## Ba2Pt3Zn6 (P-62m), (10-10) surface, 20.3 Å film
HSE results
DOS within ~0.2 eV of EF: 0.363 states/eV per atom

## Zr2PtGe2 (P4/mbm), neutral Pt vacancy, 30-atom cell, from the pure elements
HSE results
remark: doubtful: it includes the strain energy of another functional's geometry
ΔEf: 2.92 eV

## rhombohedral BiBr6KNa2 (R3)
HISS results
calculated maximum gap around the Fermi energy: 4.890 eV
calculated energy separation between the highest filled and lowest empty states: 4.890 eV

## tetragonal BaPd2SbSn(100) (P4/nmm), 4.7 Å thick film
HISS results
remark: doubtful: it includes the strain energy of another functional's geometry
specific surface energy: 0.72 J/m2

## monoclinic Co3Pd2Pt(100) (C2/m), 10.9 Å thick film
r2SCAN+rVV10 results
net magnetic moment μ: 1.18 μB/atom

## monoclinic F8SrY2 (C2/m)
HSE06+BSE results
median optical excitation energy: 11.04 eV

## ferroelectric lithium tantalate (R3c), niobium substituting for lithium (Nb_Li), 1 of 8 replaced
PET-OMat-S (machine-learned potential) results
ΔE_sub: 3.52 eV

## triclinic ordered Ba4RhAs0.5P0.5 (P-1)
LDA results
DOS within ~0.4 eV of EF: 0.595 states/eV per atom

## triclinic C7Ta4Zr3 (P1), neutral tantalum vacancy (V_Ta) (site 3 of 4), supercell size: 42 atoms
GGA-PBEsol results
DOS within ~0.4 eV of EF: 0.259 states/eV per atom

## rhombohedral CN7Ti7V (R3m), arsenic substituting for nitrogen (As_N) (site 5 of 7), 4.76% As-doped
HISS results
DOS within ~0.4 eV of EF: 0.313 states/eV per atom

## tetragonal AgAl5Ga (P4/mmm), cadmium substituting for gallium (Cd_Ga), 1 of 4 replaced
GGA-PBEsol results
DOS within ~0.4 eV of EF: 0.406 states/eV per atom

## rhombohedral C4TaTi4V3 (R3m), neutral vanadium vacancy (Vac_V), supercell size: 24 atoms
r²SCAN results
average nearest-neighbor outward relaxation at the defect site: 0.043 Å
maximum change in position of a host atom: 0.102 Å

## monoclinic PdSc2Zn5 (P21/m)
GGA-PBEsol results
a-axis lattice constant: 3.497 Å
lattice constant b: 8.983 Å
unit-cell parameter c: 8.508 Å

## tetragonal NiPt(001) (I41/amd), 9.5 Å thick film
GGA-PBEsol results
remark: doubtful
spin-orbit-induced magnetic anisotropy energy (positive for an easy axis): -1.080 meV per atom
magnetocrystalline anisotropy constant times film thickness, K·t (positive for an easy axis): -12.73 mJ/m²

## rhombohedral Pt2Sn3(10-11) (R-3c), 5.6 Å thick film
HSE results
calculated band gap Eg: 0.00 eV

## monoclinic Cu2HfSe3 (C2/m)
MACE-MPA-0 (machine-learned potential) results
remark: without LO-TO splitting
highest optical phonon frequency at Γ: 213 cm^-1